Simulation summary

crystal & symmetry & case & theory & remark & result \\
\hline
rearranged form of bare C54-TiSi2(001), after adsorbing 11.5 F per nm² & - & removal of one surface atom as SiF4(g), 1.57 nm² cell & RPBE//r²SCAN+rVV10 & not checked against measurements; a rebuilt layer, which a real surface needn't reach; an upper bound & removal energy of the most easily removed site found, with surface species providing any ligands -0.48 eV \\
O_i near the interface between amorphous Al$_{2}$O$_{3}$ and β-Ga$_{2}$O$_{3}$($\bar{2}$01) & - & 4.2 Å into the β-Ga2O3 from interface 1, bonded to 2 O at charge +2, bonded to 3 Ga at charge -2 & DFT (r2SCAN) & one site in one model; its depth differs with its charge; the same calculation in HSE06 missed its lab check & ε(+1/0) − E$_{VBM}$(β-Ga$_{2}$O$_{3}$) 0.64 eV \\
uncharged aqueous species [Sn(C$_{3}$H$_{2}$O$_{4}$)$_{2}$(H$_{2}$O)$_{2}$] & - & octahedral, singlet, ligand bound by 4 carboxyl O; ligand, in any protonation state: malonate & ωB97M-V/SMD//B3LYP-D4 with 12 explicit outer waters & - & total IAO charge on the outer water molecules 0.25 e \\
antipolar orthorhombic (Pbca) Hf0.5Zr0.5O2 with Ga on 6.25% of the cation sites and P on 6.25% of the cation sites & - & stress-free, one quasi-random Hf14Zr14Ga2P2O64 cell & r²SCAN+rVV10 & not checked against measurements & calculated band gap (counting any defect levels) 3.92 eV \\
ZrC & Fm$\bar{3}$m, cubic & Sn-on-C substitution & DFT (r2SCAN) & - & Bader charge on Sn -0.81 e; magnetic moment on the Sn atom 0 μB; relaxation volume ΔV$_{rel}$ 20.1 Å³; closest Sn-Zr contact 2.61 angstrom; closest Sn-C contact 3.36 angstrom \\
MoO2Cl2 adsorbed on bare TiC(100) & - & coverage 0.82 per nm², intact & vdW-DF2 & the same calculation in r2SCAN+rVV10 missed its lab check & electronic adsorption energy ΔE$_{ads}$, exothermic negative -2.88 eV \\
(0001) face of wurtzite-structure ZnO after hydroxylation, carrying 5.6 OH bridges per nm² & - & O atom (in C2H7O3Sn; bonded to C and Sn) of the adsorbed product of the step O-Sn(OMe)3* + H2O → O-Sn(OH)(OMe)2* + MeOH (earlier: Sn(OMe)4 monomer binds at O-H and loses OMe as MeOH), coverage 0.92 per nm² & r²SCAN+rVV10 & the slab has an unscreened polarization field; the product may have lower forms & O-C bond distance 1.40 angstrom; O-Sn bond distance 2.04 angstrom; height relative to the topmost heavy atom of the surface before adsorption 1.8 angstrom \\
bixbyite In$_{2}$O$_{3}$ & Ia$\bar{3}$, cubic & N-on-O substitution next to a H interstitial defect, net spin 1 μB at charge +1 and 0 μB at charge 0, in a metastable form at charge 0 & HISS & one charge is never the lowest (negative U); the host also self-traps holes; such values missed their lab check & classical (Franck-Condon) emission energy for radiative hole capture at charge 0 0.98 eV; vertical excitation energy from the VBM to the defect level, initial charge state +1 3.48 eV \\
alpha-Al$_{2}$O$_{3}$ & R$\bar{3}$c, rhombohedral & Pd-on-Al substitution, charge -2, spin 1/2, about C1 symmetry, nucleus: O with 3 Al at 1.78 to 1.88 Å and 1 Pd at 2.41 Å, 2.41 Å from the atom with the most spin & hybrid DFT (HSE06) & - & ¹⁷O HFC principal value A$_{ii}$ (lowest in magnitude) -8.78 MHz; ¹⁷O principal hyperfine coupling constant (middle by magnitude) -8.86 MHz; ¹⁷O principal hyperfine coupling constant (largest in magnitude) -19.9 MHz; core-polarization contribution to the ¹⁷O isotropic hyperfine coupling constant 2.47 MHz \\
decomposition of HI* to H* and I* on the (110) surface of Al$_{3}$Ta, Al-terminated and precovered with 6.5 I per nm² & - & 1.4 nm² cell & optB88-vdW//rev-vdW-DF2 & not checked against measurements; the surface itself rearranges; the layer rearranges into a lower form than its reference; the layer rearranges into a higher form than its reference, and a lower one may exist; an adsorbed state may be short-lived; the layer has a lower arrangement that the search missed; the products may have a lower form, or attract & reaction energy with each species adsorbed separately -0.16 eV \\
pristine (111) facet of Ni & - & ordered monolayer of the phosphonic acid C8H19O3P (R-PO(OH)2 → RPO3* + H2, R = octyl) & rev-vdW-DF2 & not checked against measurements; a small difference, which magnifies errors & grafting energy per additional molecule between grafting densities of 3.21 and 3.85 nm⁻² (negative = favourable) 0.9 eV; grafting energy per additional molecule between grafting densities of 3.85 and 4.81 nm⁻² (negative = favourable) -2.6 eV \\
HNMe2 adsorbed on amorphous Si3N4 with 4.3 F and 4.3 NH per nm² & - & coverage 0.86 per nm², intact & r²SCAN+rVV10 & one small patch, and a learned potential made the glass; the surface is metastable, as it has a lower form & q$_{ads}$ (Bader, net) 0.03 e; vacuum level shift ΔE$_{vac}$ due to adsorption -0.75 eV \\
fluorinated (001) surface of monoclinic HfO$_{2}$ with a bridging F coverage of 7.6 nm⁻² & - & O atom (bonded to H and C, and to Hf of the surface; donating an H bond to O) of intact adsorbed iPrOH, coverage 0.95 per nm² & r²SCAN+rVV10 & one of several forms of this termination; the surface is metastable, as it has a lower form & O-H bond distance 0.98 angstrom; O-C bond distance 1.47 angstrom; oxygen–hafnium bond distance to the surface 2.23 angstrom; r(H···O) as hydrogen-bond donor 1.93 angstrom; height relative to the topmost heavy atom of the surface before adsorption 0.9 angstrom \\
amorphous oxide of Ga and Zn in the atomic ratio 2:1 & - & O atom (bonded to 3 Ga and 1 Zn; 3.24 Å from the defect) at an O vacancy (charge +2; the missing O was bonded to 2 Ga and 1 Zn; nearest metals Zn at 2.4 Å, Ga at 2.5 Å, Ga at 2.8 Å, Ga at 2.9 Å and Zn at 3.3 Å) & DFT (r2SCAN) & not checked against measurements; a learned potential made the glass; without the cell's charged background, about 0.2 eV higher per unit of positive charge; with the core hole its sign may differ & initial-state O 1s core-level binding energy shift relative to the O average in the defect-free film 0.24 eV; ΔE$_{B}$(O 1s, initial state) with respect to the same site in the defect-free cell -0.28 eV \\
tetragonal perovskite BaTiO$_{3}$ & - & Ag interstitial defect & DD-RSH-CAM & the perfect host is probably unstable at 0 K; a further charge may be stable; a lower state may be missing; this method missed its lab check & q$_{max}$ (stable charge states) 3 e; minimum stable charge q$_{min}$ 0.00 e \\
periclase (MgO) & - & Ti-on-Mg substitution next to a vacancy on the Mg sublattice, charge -2, spin 1, about C2v symmetry, nucleus: Ti with 6 O at 2.09 to 2.21 Å, part of the defect and with the most spin & DD-PBE0 on HSE06 geometries & - & spin density integrated over the atom's Voronoi cell 1.692 electrons \\
half-monolayer O on W(110), (2×1) structure with O in threefold-coordinated hollow sites & - & recoil ejection of WO from the surface, kick along the outward normal to the group WO as a whole with ligands that it shared with its neighbours, which has 10 W-W and 2 O-W bonds to the surface and whose W lies 1.20 Å below the highest atom, 1.13 nm² cell at 0 K, one trajectory after a recoil of 10.74 eV, the departing fragment being the kicked atoms with any ligands that hung on them, less any that have broken away & r²SCAN molecular dynamics & - & surface-ward force on the departing fragment at 16.56 fs 4.87 eV/Å; surface-ward force on the departing fragment at 34.41 fs 4.28 eV/Å; surface-ward force on the departing fragment at 58.41 fs 4.57 eV/Å; surface-ward force on the departing fragment at 82.41 fs 0.22 eV/Å; surface-ward force on the departing fragment at 112.41 fs 3.08 eV/Å; surface-ward force on the departing fragment at 151.41 fs 0.27 eV/Å \\
elementary step Si$_{2}$H$_{6}$* → SiH$_{3}$SiH$_{2}$* + H* on the Si termination of CoSi$_{2}$(111) at 9.9 nm⁻² Cl precoverage & - & 1.12 nm² cell & harmonic transition-state theory on r²SCAN+rVV10//rev-vdW-DF2 & the same calculation in rev-vdW-DF2 missed its lab check on clean surfaces' barriers; the layer has a lower arrangement that the search missed; the surface itself rearranges; the layer rearranges into a higher form than its reference, and a lower one may exist; may include a further rebuilding of the surface; a lower path may have been missed & log10 of the reactive sticking coefficient at 300 °C, neglecting site blocking by the layer -19.6 \\
abstraction reaction Cu(iPr-amd) + O -> Cu(CH$_{3}$CH(CH$_{2}$)NC(CH$_{3}$)NCH(CH$_{3}$)CH$_{3}$) + OH (gas phase) & - & iPr-amd: N,N'-diisopropylacetamidinate & transition-state theory with Eckart tunneling on PBE0-D3(BJ)//ωB97X-D3(BJ) & not checked against measurements; in ωB97M-V at 300 °C it's limited by collisions, so only an upper bound; overstated, as the saddle lies below the reactants; the pair may be trapped as a complex & log10 of the bimolecular rate constant in cm³/(molecule·s) at 100 °C (high-pressure limit) -9.2; log10 of the bimolecular rate constant in cm³/(molecule·s) at 200 °C (high-pressure limit) -9.2; log10 of the bimolecular rate constant in cm³/(molecule·s) at 300 °C (high-pressure limit) -9.1; log10 of the bimolecular rate constant in cm³/(molecule·s) at 400 °C (high-pressure limit) -9.1 \\
parallel-stacked bilayer GaSe in the AbbA BccB configuration & - & under a vertical pressure of 8 GPa, sites lettered from the bottom, anions in capitals & optB86b-vdW & not checked against measurements & VBM energy with the top-side vacuum level set to zero -5.274 eV; conduction band edge E$_{c}$ relative to the vacuum level on the upper side -4.217 eV \\
p(2×2) asymmetric-dimer reconstruction of clean Ge(100) & - & I atom (bonded to Ge of the surface) of reacted HI (split into I (on Ge) and H (on Ge)), coverage 0.78 per nm² & r²SCAN on r²SCAN+rVV10 geometries & other products may be lower & ground-state partial charge on I from Bader analysis -0.37 e; net Bader charge of the core-ionized iodine atom, core-hole charge included 0.18 e; Bader electrons gained by the adsorbate upon core-hole creation (overestimates the charge transfer) 0.46 \\
amorphous oxide of In and Ga in the atomic ratio 2:1 & - & O atom (bonded to 4 In at 2.07 to 2.44 Å), defect-free, quenched sample 8 & DFT (r2SCAN) & such values missed their lab check; a learned potential made the glass & electric quadrupole coupling constant C_Q of the O-17 nucleus -0.82 MHz; asymmetry parameter of the nuclear quadrupole interaction 0.63 \\
wet-etch step in which aqueous HF$_{2}$⁻ breaks the Sn-O bond of the SnO$_{2}$ cluster model Sn(OH)$_{3}$-OSn(OH)$_{3}$ & - & 6 further explicit waters, etchant at 1 mol/L, an alternative to the lowest path found, a path on which the metal first binds the new group & LC-ωPBE-D3(BJ)/SMD//B3LYP-D4 & this method missed its lab check; the metal has fewer neighbors than in many solids, so may react far more easily than its film; the metal may hold too few waters; ωB97M-V's barriers on metals are below measured ones; forms with a further bridge, which can be much lower, were left out & Gibbs free energy of activation ΔG‡ at 25 °C for the greatest climb from the reactants or any previously reached minimum 64.4 kJ/mol \\
gas-phase ligand exchange Ni(acac)2 + Al(CH3)2Cl → Ni(acac)Cl + Al(acac)(CH3)2 & - & acac: acetylacetonate & PBE0-D3(BJ)//ωB97X-D3(BJ) & not checked against measurements; a ground state's spin is unsure & TS enthalpy at 298 K vs. separated reactants (triplet path, step 2 of 2) -80.7 kJ/mol \\
Sc–O bond scission in ScCl$_{2}$(H$_{2}$O)-OSc(OH)$_{2}$(H$_{2}$O), a molecular model of Sc$_{2}$O$_{3}$, via acidic hydrolysis with H$_{3}$O⁺ in water & - & 3 further explicit waters, etchant at 1 mol/L, hydrolysis & B3LYP-D4/C-PCM & this method missed its lab check; the metal has fewer neighbors than in many solids, so may react far more easily than its film; the metal may hold too few waters; ωB97M-V's barriers on metals are below measured ones; forms with a further bridge, which can be much lower, were left out & free energy difference at 25 °C between the two points that fix the ωB97M-V barrier (upper minus lower) 49.9 kJ/mol \\
Ga3AlP4 & P-43m & Mn on Al's site, an ordered alloy, with the pure elements as reservoirs & hybrid DFT (HSE06) & a hybrid suits this metal reservoir poorly; not checked against measurements & defect formation energy with E$_{F}$ halfway between the VBM and CBM 0.49 eV; stable charge state q at midgap E$_{F}$ -1 e; formation energy in the +1 charge state with the Fermi level at the valence band maximum 1.14 eV; formation energy in the 0 charge state with the Fermi level at the valence band maximum 1.20 eV; formation energy in the -1 charge state with the Fermi level at the valence band maximum 1.63 eV \\
solid In2(mmp)2(Me)4 & - & molecular crystal, space group P21/c, 2 formula units per primitive cell & rev-vdW-DF2 & this method missed its lab check on differences between like compounds; melting and decomposition are ignored; this method overstates metal-organics' vapor pressures, on average over tenfold; this functional's sublimation energies depend on the pseudopotentials & log10 VP (Pa, 25 °C) -2.8; log10 VP (Pa, 75 °C) 0.2; log10 VP (Pa, 125 °C) 2.3; log10 VP (Pa, 175 °C) 4.0; temperature at which the vapour pressure of the solid reaches 1 Torr 393 K \\
amorphous oxide of Ga and Zn in the atomic ratio 1:5 & - & Ga atom (bonded to 4 O; 3.98 Å from the defect) at interstitial H (charge +1; as a hydroxyl; nearest metals Zn at 2.4 Å, Zn at 2.5 Å, Zn at 2.5 Å, Zn at 2.6 Å and Zn at 2.6 Å) & HSE06 on r²SCAN geometries & such values missed their lab check; a learned potential made the glass & ⁷¹Ga C_Q -13.7 MHz \\
bare (010) β-Ga$_{2}$O$_{3}$ & - & surface Ga atom (bonded to 3 O, and to O of the adsorbate; level with the adsorbate-free surface's top heavy atom; one of 2 alike) beside reacted H2O2 (split into O2 (on Ga) and 2 × H (on O)), coverage 0.73 per nm² & r²SCAN+rVV10 & the surface is metastable, as it has a lower form; other products may be lower & shortest Ga–O bond 1.84 angstrom; largest bond length d(Ga–O) 1.88 angstrom; interatomic distance of the Ga-O bond (substrate to adsorbate) 1.87 angstrom \\
rock salt Zn0.67Mg0.33O with S on 2.08% of the anion sites & - & stress-free, one quasi-random Zn32Mg16O47S cell & HSE06 on r²SCAN+rVV10 geometries & not checked against measurements & VBM position with the wurtzite VBM as zero, anion-aligned 0.51 eV; conduction band edge position relative to the wurtzite conduction band edge, aligned at the anions 0.58 eV \\
interstitial Ga near the interface of amorphous SiO2 on amorphous InGaZnO4 (model 2) & - & 2.3 Å into the amorphous SiO2 from interface 2, bonded to 4 O at charge +3, bonded to 1 O at charge +1 & hybrid DFT (HSE06) & one site in one model; not converged with the cell's size; its depth differs with its charge; this method missed its lab check & effective U for charge state +2 -1.05 eV \\
amorphous oxide of In and Ga in the atomic ratio 1:2 & - & O atom (bonded to 1 In and 2 Ga; 2.67 Å from the defect) at an O vacancy holding one H (charge -1; as H on metal; the missing O was bonded to 3 Ga; nearest metals Ga at 1.6 Å, Ga at 2.1 Å, Ga at 2.9 Å, In at 3.1 Å and In at 3.4 Å) & DFT (r2SCAN) & such values missed their lab check; a learned potential made the glass; metals trap two of the electrons, and in HSE06 such forms are almost never as stable as charge +1; includes a lasting rearrangement of the glass & electric quadrupole coupling constant C_Q of the O-17 nucleus 5.04 MHz; asymmetry parameter of the nuclear quadrupole interaction 0.67 \\